Computed values

We ran r2SCAN+U shifted to the HSE06 gap on RuCrAcO6 [C2] and found that its refractive index at 589 nm (at 23° from c) is 2.49, its refractive index at 589 nm (along b) is 2.78 and its refractive index at 589 nm (at 24° from a) is 2.91.
We ran r2SCAN shifted to the HSE06 gap on HgLaNaF6 [P3] and found that its refractive index at 589 nm (across c) is 1.63 and its refractive index at 589 nm (along c) is 1.65.
We ran r2SCAN shifted to the HSE06 gap on Bi2TmO4I [P4/mmm] and found that its refractive index at 589 nm (across c) is 2.58 and its refractive index at 589 nm (along c) is 2.49.
We ran r2SCAN+rVV10 shifted to the HSE06 gap on USnBr6 [P-1] and found that its refractive index at 589 nm (perpendicular to the ab plane) is 1.97, its refractive index at 589 nm (at 56° from a) is 2.07 and its refractive index at 589 nm (at 26° from b) is 2.08.
When Mn2Ba2F11 [P32] is calculated with r2SCAN+U shifted to the HSE06 gap, the refractive index at 589 nm (across c) is 1.66 and the refractive index at 589 nm (along c) is 1.69.
When NbLiCl6 [R-3] is calculated with r2SCAN+rVV10 shifted to the HSE06 gap, the refractive index at 589 nm (across c) is 2.31 and the refractive index at 589 nm (along c) is 2.35.
We ran r2SCAN+rVV10 shifted to the HSE06 gap on C8H14NO7V [P-1] and found that its refractive index at 589 nm (at 4° from c) is 1.66, its refractive index at 589 nm (at 53° from a) is 1.69 and its refractive index at 589 nm (at 35° from b) is 1.93.
We ran r2SCAN+U shifted to the HSE06 gap on CrPdSbO6 [P42nm] and found that its refractive index at 589 nm (across c) is 2.61 and its refractive index at 589 nm (along c) is 2.80.
We ran r2SCAN+rVV10 shifted to the HSE06 gap on PO2 [P21/m] and found that its refractive index at 589 nm (at 31° from c) is 1.70, its refractive index at 589 nm (at 30° from a) is 1.78 and its refractive index at 589 nm (along b) is 1.92.
When Sm5As2O10Cl [C2/m] is calculated with r2SCAN shifted to the HSE06 gap, the refractive index at 589 nm (at 6° from c) is 1.99, the refractive index at 589 nm (along b) is 2.05 and the refractive index at 589 nm (nearly perpendicular to the bc plane) is 2.07.
When Al2InKCl8 [R-3] is calculated with r2SCAN+rVV10 shifted to the HSE06 gap, the refractive index at 589 nm (across c) is 1.75 and the refractive index at 589 nm (along c) is 1.74.
When ReNiF6 [R-3] is calculated with r2SCAN+U shifted to the HSE06 gap, the refractive index at 589 nm (across c) is 1.64 and the refractive index at 589 nm (along c) is 1.66.
We ran r2SCAN shifted to the HSE06 gap on V2Tl4O7 [P-3m1] and found that its refractive index at 589 nm (across c) is 2.46 and its refractive index at 589 nm (along c) is 2.26.
When MgSO4·5H2O [P-1] is calculated with r2SCAN+rVV10 shifted to the HSE06 gap, the refractive index at 589 nm (at 55° from b) is 1.50, the refractive index at 589 nm (at 33° from c) is 1.51 and the refractive index at 589 nm (at 33° from a) is 1.53.
When Cs4Au6S5 [P31m] is calculated with r2SCAN+rVV10 shifted to the HSE06 gap, the refractive index at 589 nm (across c) is 2.37 and the refractive index at 589 nm (along c) is 2.18.
We ran r2SCAN+U shifted to the HSE06 gap on CoNaKO3 [C2/c] and found that its refractive index at 589 nm (at 27° from a) is 2.10, its refractive index at 589 nm (along b) is 2.30 and its refractive index at 589 nm (at 18° from c) is 2.59.
We ran r2SCAN+rVV10 shifted to the HSE06 gap on C8H24N4O20P4 [P-1] and found that its refractive index at 589 nm (at 39° from a) is 1.54, its refractive index at 589 nm (at 38° from c) is 1.57 and its refractive index at 589 nm (at 50° from b) is 1.58.
When Y2CuB4O10 [P21/c] is calculated with r2SCAN shifted to the HSE06 gap, the refractive index at 589 nm (along b) is 1.78, the refractive index at 589 nm (at 14° from a) is 1.83 and the refractive index at 589 nm (at 13° from c) is 1.84.
When Sn2RbCsSb2 [P3m1] is calculated with r2SCAN+rVV10 shifted to the HSE06 gap, the refractive index at 589 nm (across c) is 4.32 and the refractive index at 589 nm (along c) is 3.13.
When Ba2GaGeN [P21/m] is calculated with r2SCAN+rVV10 shifted to the HSE06 gap, the refractive index at 589 nm (along c) is 2.95, the refractive index at 589 nm (along b) is 3.94 and the refractive index at 589 nm (perpendicular to the bc plane) is 3.32.
When TlHgZrF7 [Cmcm] is calculated with r2SCAN shifted to the HSE06 gap, the refractive index at 589 nm (along a) is 1.67, the refractive index at 589 nm (along b) is 1.67 and the refractive index at 589 nm (along c) is 1.65.
When GaTb4SbS9 [Aea2] is calculated with r2SCAN shifted to the HSE06 gap, the refractive index at 589 nm (along a) is 2.92, the refractive index at 589 nm (along b) is 2.85 and the refractive index at 589 nm (along c) is 2.76.
When Ba7H12Br2 [P-6] is calculated with r2SCAN shifted to the HSE06 gap, the refractive index at 589 nm (across c) is 1.99 and the refractive index at 589 nm (along c) is 1.97.
When GaS2BrO8 [C2/m] is calculated with r2SCAN shifted to the HSE06 gap, the refractive index at 589 nm (along b) is 1.58, the refractive index at 589 nm (at 23° from c) is 1.59 and the refractive index at 589 nm (at 37° from a) is 1.87.
When C10H14CuN2O6Se [P-1] is calculated with r2SCAN+rVV10 shifted to the HSE06 gap, the refractive index at 589 nm (at 31° from a) is 1.57, the refractive index at 589 nm (at 11° from c) is 1.89 and the refractive index at 589 nm (at 47° from b) is 2.00.
When Ac2MnPuS6 [R-3] is calculated with r2SCAN shifted to the HSE06 gap, the refractive index at 589 nm (across c) is 2.55 and the refractive index at 589 nm (along c) is 2.49.
We ran r2SCAN shifted to the HSE06 gap + spin-orbit coupling on BiCaF5 [C2/c] and found that its refractive index at 589 nm (at 9° from c) is 1.57, its refractive index at 589 nm (nearly perpendicular to the bc plane) is 1.60 and its refractive index at 589 nm (along b) is 1.60.
When Sm2Te2S [Cmcm] is calculated with r2SCAN+rVV10 shifted to the HSE06 gap, the refractive index at 589 nm (along a) is 4.07, the refractive index at 589 nm (along b) is 3.36 and the refractive index at 589 nm (along c) is 3.28.
We ran r2SCAN+U shifted to the HSE06 gap on CaFeV(P2O7)2 [P1] and found that its refractive index at 589 nm (at 47° from b) is 1.71, its refractive index at 589 nm (at 46° from b) is 1.73 and its refractive index at 589 nm (at 42° from c) is 1.76.
We ran r2SCAN shifted to the HSE06 gap on AgIrCs2H6 [P-3m1] and found that its refractive index at 589 nm (across c) is 1.88 and its refractive index at 589 nm (along c) is 2.04.
When PuNp2Li3Se6 [C2/m] is calculated with r2SCAN shifted to the HSE06 gap, the refractive index at 589 nm (at 8° from c) is 2.59, the refractive index at 589 nm (along b) is 2.68 and the refractive index at 589 nm (nearly perpendicular to the bc plane) is 3.10.
When Tl4CdI6 [P4/mnc] is calculated with r2SCAN shifted to the HSE06 gap + spin-orbit coupling, the refractive index at 589 nm (across c) is 2.82 and the refractive index at 589 nm (along c) is 2.85.